DFT results

Q: What does r2SCAN+rVV10 give for a (0001)-cut slab of B4 (wurtzite, P63mc) ZnO with 7 cationic layers and vacuum on both sides (2×2 cell, with 2 × (OH⁻ added on the positive face and H⁺ added on the negative face), doped with 1 Ga for Zn and 1 N for O per 36 Å² cell, dopants in the outermost cation layer at the polarization's negative face) (remark: not checked against measurements)?
A: The shortest Ga–N distance is 1.90 Å and the average change in the vectors between bonded atoms far from any dopant is 0.00 Å.